HSE06 on r2SCAN geometries predicts that an O atom (bonded to 2 In and 1 Zn at 1.98 to 2.11 Å) in amorphous In-Ga-Zn oxide (In:Ga:Zn = 2:3:1) (defect-free, quenched sample 8) (remark: such values missed their lab check; a learned potential made the glass; the sign means little, as η is near 1) has a nuclear quadrupole coupling constant C_Q of ¹⁷O of 5.34 MHz.